First-principles data

MoMn2Al [Fm-3m], -4.5% biaxial strain in the (001) plane, other dimensions held
functional: DFT (PBEsol)
magnetization M: 0.23 μB/atom

BaY3Al8 [P3m1]
functional: OFR2
formation energy: -0.43 eV atom⁻¹

monoclinic Hf$_{3}$S$_{4}$Te$_{2}$ [C2/m]
functional: HISS
theoretical electronic band gap: 0.00 eV

tetragonal CdGeBi$_{2}$ [I$\bar{4}$2d]
functional: r²SCAN+SOC
density of electronic states g(E) within roughly 0.2 eV on either side of the Fermi level: 0.136 states/eV per atom

rhombohedral NaYBi$_{2}$O$_{6}$ [R3], lattice fixed to that of NaScBi$_{2}$O$_{6}$
functional: DD-RSH-CAM
theoretical lowest direct band-gap energy E$_{dir}$: 2.552 eV

NaRbSeO4 [I-4]
functional: hybrid DFT (HSE06)
formation energy: -1.42 eV atom⁻¹

tetragonal Ag$_{2}$ScBO$_{4}$ [I$\bar{4}$]
functional: hybrid DFT (HSE06)
theoretical lowest direct band-gap energy E$_{dir}$: 2.937 eV

monoclinic PtTeI$_{2}$ [P2$_{1}$/m]
functional: r²SCAN+rVV10+SOC
mean atomic volume: 32.9 A^3/atom

Li7Sb [P-6m2]
functional: MACE-MPA-0 (machine-learned potential)
mean atomic volume: 18.6 A^3/atom

monoclinic K$_{2}$HfBr$_{6}$ (potassium hexabromohafnate) [C2/m]
functional: DFT-LDA
remark: doubtful: it includes the strain energy of another functional's geometry
formation energy: -2.03 eV atom⁻¹

monoclinic AlGaTe$_{3}$ [Cc], +2% (100) biaxial strain
functional: hybrid DFT (HSE06)
theoretical electronic band gap: 1.23 eV

tetragonal In$_{3}$IrAu$_{2}$ [P4/mmm], lattice fixed to that of Mg$_{3}$IrAu$_{2}$
functional: rMS-RPBEl
density of electronic states g(E) within roughly 0.2 eV on either side of the Fermi level: 0.399 states/eV per atom